When a Si dangling bond (backed by three Si, a centre of the Pb family) near the interface of SiO2 on a Si(001) substrate (model #2) (1.2 Å into the Si from interface 2, total charge 0, reaction: Si• + H2 → Si-H + H) is calculated with LC-ωPBE (remark: one path at one site in one model; the released atom ends up bonded, not free; the same calculation in HSE06 missed its lab check), the ΔEIS vs. DB⁰ + H2(g) is 0.35 eV, the ΔETS vs. DB⁰ + H2(g) is 1.11 eV, the final-state energy on the reaction path, measured from the unreacted neutral dangling bond and isolated H2 is 0.24 eV and the ΔE(∞), reactants and products each at infinite separation is 1.01 eV.
We ran TASK on an O vacancy near the interface of monoclinic HfO2(001) on amorphous SiO2 (6.2 Å into the amorphous SiO2 from interface 2, at a site bonded to 2 Si) (remark: one site in one model; shallow levels aren't counted; includes a wider rearrangement of the stack) and found that its lowest-energy charge state with the Fermi level at the valence-band maximum of monoclinic HfO2 is 2 e and its q_stable (EF at CBM of m-HfO2) is 0.00 e.
When interstitial Pt in diamond cubic Si (space group Fd-3m) (charge +1, spin 1/2, about C2h symmetry, nucleus: Si with 4 Si at 2.32 to 2.58 Å and 1 Pt at 2.39 Å, with the most spin, mean of 2 alike) is calculated with HSE06 (remark: probably depends on the cell's size; the isotropic part lacks core polarization), the smallest-magnitude principal value of the ²⁹Si hyperfine tensor is -0.34 MHz, the ²⁹Si A-tensor principal component of second-largest magnitude is 0.59 MHz and the ²⁹Si principal hyperfine coupling constant of largest magnitude is -44.4 MHz.
We ran PBEsol on r2SCAN+rVV10 geometries on a substrate-free Hf0.5Zr0.5O2 film with a thickness of 6 cation layers, cut parallel to the (010) plane of the polar Pca21 crystal (polar axis c, Hf and Zr in alternate planes, with 4 H2O taken up on each face per 27 Å² cell) (remark: not checked against measurements; some molecules are loosely bound and turn easily; sensitive to the arrangement of H) and found that its absolute difference in E_vac between the top and bottom surfaces is 0.01 eV.